Simulation summary

compound, symmetry, theory, bulk modulus [GPa]
In7AlP8, Amm2, PET-MAD-S 1.6 (machine-learned potential), 66